Within Boltzmann equation in r2SCAN, Cr2 Ra3 S6 in R-3c (remark: without scattering by spins) is found to have a κ_ph anisotropy (most conductive over least conductive direction) at T = 300 K in r2SCAN of 1.9, a lowest directional κ_L at 300 K (r2SCAN) of 1.50 W m-1 K-1 and a lattice thermal conductivity (κ_xx + κ_yy + κ_zz)/3 at 300 K (r2SCAN, BTE) of 1.95 W m-1 K-1. B1 In4 N3 Ti8 in P-3m1 was studied in Boltzmann equation in r2SCAN (remark: without scattering by electrons; metallic, and in good metals electrons carry most of the heat; the lattice part leaves out scattering by electrons, so may be too high), where its κ_ph anisotropy (most conductive over least conductive direction) at T = 300 K in r2SCAN equals 2.33, its lowest directional κ_L at 300 K (r2SCAN) equals 7.54 W m-1 K-1 and its lattice thermal conductivity (κ_xx + κ_yy + κ_zz)/3 at 300 K (r2SCAN, BTE) equals 14.21 W m-1 K-1. Cu2 Hg1 S3 Se1 Sn1 in Cm was studied in Boltzmann equation in r2SCAN (remark: without scattering by electrons), where its κ_ph anisotropy (most conductive over least conductive direction) at T = 300 K in r2SCAN equals 1.41, its lowest directional κ_L at 300 K (r2SCAN) equals 1.40 W m-1 K-1 and its lattice thermal conductivity (κ_xx + κ_yy + κ_zz)/3 at 300 K (r2SCAN, BTE) equals 1.77 W m-1 K-1. Within Boltzmann equation in r2SCAN, Gd5Ru2O12 in C2/m (remark: without scattering by spins) is found to have a κ_ph anisotropy (most conductive over least conductive direction) at T = 300 K in r2SCAN of 1.42, a lowest directional κ_L at 300 K (r2SCAN) of 8.10 W m-1 K-1 and a lattice thermal conductivity (κ_xx + κ_yy + κ_zz)/3 at 300 K (r2SCAN, BTE) of 9.52 W m-1 K-1.